First-principles data

* Sc5Ag4Al (P4/mmm, tetragonal), Sc(Ag)^{0} (14-fold site), 40-atom cell, from the pure elements: DFT-PBEsol E_f 1.26 eV
* Mn6N (C2/m, monoclinic), V(Mn)^{0}, 28-atom cell, Mn-rich: SevenNet-l3i5 (machine-learned potential) E_f 1.24 eV
* Ga6PAs5 (P-4m2, tetragonal), V(Ga)^{0} (site 1 of 3), 24-atom cell, from the pure elements: DFT-HSE06 (remark: doubtful: it includes the strain energy of another functional's geometry) E_f 4.25 eV
* WIr7 (Fm-3m), neutral W vacancy, 32-atom cell, Ir-rich: DFT-PBEsol (remark: doubtful) E_f 1.12 eV